Simulation summary

HSE06 run on orthorhombic In2Ga3P2As3 [#44], +1% biaxial strain in the (001) plane finished: lowest optical phonon at the zone centre (negative if imaginary) = 53.57 cm⁻¹
PBEsol run on SrBe2PAs [I4mm] finished: lowest optical phonon at the zone centre (negative if imaginary) = 96.86 cm⁻¹
r²SCAN run on orthorhombic Fe2PtPd [#65] finished: lowest optical phonon at the zone centre (negative if imaginary) = 75.34 cm⁻¹
Stillinger-Weber (force field) run on tetragonal ordered Cd0.25Zn0.75Se [#115], +1.5% biaxial strain in the (110) plane, other dimensions held finished: lowest optical phonon at the zone centre (negative if imaginary) = 66.18 cm⁻¹
r²SCAN run on tetragonal Na2GeN2 [#139] finished: lowest optical phonon at the zone centre (negative if imaginary) = 103.5 cm⁻¹
r2SCAN+D3(BJ) run on trigonal Sn2TiS2Se4 [#164], +3% biaxial strain in the (0001) plane, other dimensions held finished: lowest optical phonon at the zone centre (negative if imaginary) = -119.9 cm⁻¹
PBEsol run on rhombohedral PdAu2Zn2 [#166], at 6 GPa finished: lowest optical phonon at the zone centre (negative if imaginary) = 104.5 cm⁻¹
PBEsol run on tetragonal RuCu4Al5 [#123] finished: lowest optical phonon at the zone centre (negative if imaginary) = 81.25 cm⁻¹